Calculated properties

Within rev-vdW-DF2, a parallel bilayer of InSe in AbbA AbbA stacking (at +4% biaxial strain, sites lettered from the bottom, anions in capitals) (remark: not checked against measurements; sensitive to the choice of valence shells) is found to have a ΔE vs. AbbA BccB stacking of 112.43 meV per unit cell and an interlayer gap Δz between the interfacial atomic planes of 3.791 Å.